DFT results

* PdTa₂S₄Se₂, two-dimensional structure: DFT (PBE) a-axis lattice constant 3.311 Å, lattice constant b 18.68 Å, ⟨d_NN⟩ 2.453 Å, vertical height h between the lowest and highest atoms 3.651 Å, shortest Ta–neighbor distance in the first coordination shell 2.488 Å, maximum distance from Ta to its first-shell neighbors 2.762 Å
* orthorhombic TiCoCu₂ (space group Pmmm, No. 47), +1.5% uniaxial strain along [100]: DFT (PBE) a-axis lattice constant 2.631 Å, lattice constant b 3.905 Å, cell parameter along the c axis 4.896 Å, ρ_calc 7.720 g cm⁻³, ⟨d_NN⟩ 2.402 Å, shortest Co–neighbor distance in the first coordination shell 2.448 Å
* trigonal HfGeSi₂O₈ (space group P3m1, No. 156): DFT (r2SCAN) a-axis lattice constant 5.557 Å, cell parameter along the c axis 9.284 Å, ρ_calc 2.911 g cm⁻³, ⟨d_NN⟩ 1.653 Å
* PtSSe, two-dimensional structure: DFT (PBE) a-axis lattice constant 3.657 Å, lattice constant b 6.339 Å, ⟨d_NN⟩ 2.443 Å, vertical height h between the lowest and highest atoms 2.637 Å
* Ba2HfTiSe6 (space group P-3m1): DFT (PBEsol) a-axis lattice constant 7.016 Å, cell parameter along the c axis 6.090 Å, ρ_calc 6.235 g cm⁻³, ⟨d_NN⟩ 2.760 Å, shortest Ba–neighbor distance in the first coordination shell 3.509 Å, maximum distance from Ba to its first-shell neighbors 3.689 Å
* monoclinic Pd₄GeSi₃ (space group Pm, No. 6): DFT (PBEsol) a-axis lattice constant 5.643 Å, lattice constant b 3.438 Å, cell parameter along the c axis 6.135 Å, ρ_calc 8.128 g cm⁻³, ⟨d_NN⟩ 2.445 Å, lattice angle β of the conventional cell 90.05 degrees
* Rb3TaO8 (space group I-42m): DFT (LDA) a-axis lattice constant 6.921 Å, cell parameter along the c axis 7.645 Å, ρ_calc 5.127 g cm⁻³, ⟨d_NN⟩ 1.834 Å, shortest Rb–neighbor distance in the first coordination shell 2.713 Å, maximum distance from Rb to its first-shell neighbors 3.229 Å [measured: a = 7.06, c = 8.07 Å (K3CrO8 type)]
* tetragonal MnFe₂Ni₃ (space group P4/mmm, No. 123), -1.6% biaxial strain in the (001) plane: DFT (LDA) a-axis lattice constant 2.354 Å, cell parameter along the c axis 10.82 Å, ρ_calc 9.489 g cm⁻³, ⟨d_NN⟩ 2.354 Å, shortest Fe–neighbor distance in the first coordination shell 2.354 Å, maximum distance from Fe to its first-shell neighbors 2.472 Å
* monoclinic SnGe₃Se₄ (space group Pm, No. 6), +1.5% biaxial strain in the (001) plane: rev-vdW-DF2 a-axis lattice constant 4.482 Å, lattice constant b 4.023 Å, cell parameter along the c axis 11.13 Å, ρ_calc 5.396 g cm⁻³, ⟨d_NN⟩ 2.614 Å, shortest Sn–neighbor distance in the first coordination shell 2.794 Å
* InAlO3 (space group Cm), +2% biaxial strain in the (010) plane: DFT (PBE) a-axis lattice constant 12.55 Å, lattice constant b 3.152 Å, cell parameter along the c axis 6.087 Å, ρ_calc 5.273 g cm⁻³, ⟨d_NN⟩ 1.927 Å, shortest O–neighbor distance in the first coordination shell 1.828 Å
* tetragonal Ta₅NbSb₂ (space group P4̄m2, No. 115), -1% biaxial strain in the (001) plane: DFT (r2SCAN) a-axis lattice constant 5.228 Å, cell parameter along the c axis 5.298 Å, ρ_calc 14.24 g cm⁻³, ⟨d_NN⟩ 2.698 Å, shortest Sb–neighbor distance in the first coordination shell 2.923 Å, maximum distance from Sb to its first-shell neighbors 2.954 Å
* orthorhombic EuLuCuS₃ (space group Cmcm, No. 63): PBE+U a-axis lattice constant 3.891 Å, lattice constant b 12.95 Å, cell parameter along the c axis 10.04 Å
* Ru4Ge3Si (space group R3): DFT (r2SCAN) a-axis lattice constant 6.849 Å, cell parameter along the c axis 8.278 Å, ρ_calc 9.632 g cm⁻³, ⟨d_NN⟩ 2.425 Å
* CdZnSn2O6 (space group R3): DFT (PBE) a-axis lattice constant 5.469 Å, cell parameter along the c axis 14.69 Å, ρ_calc 6.694 g cm⁻³, ⟨d_NN⟩ 2.082 Å
* cubic Ba₃WS₆ (space group Fm3̄m, No. 225), at 1.5 GPa: DFT (PBE) a-axis lattice constant 10.44 Å, ρ_calc 4.597 g cm⁻³, ⟨d_NN⟩ 2.679 Å, shortest W–neighbor distance in the first coordination shell 2.362 Å, maximum distance from W to its first-shell neighbors 2.362 Å, ΔV/V -2.856 %
* orthorhombic ScBN₂ (space group Pna2₁, No. 33): DFT (PBE) a-axis lattice constant 5.000 Å, lattice constant b 6.416 Å, cell parameter along the c axis 4.631 Å, ρ_calc 3.746 g cm⁻³, ⟨d_NN⟩ 1.697 Å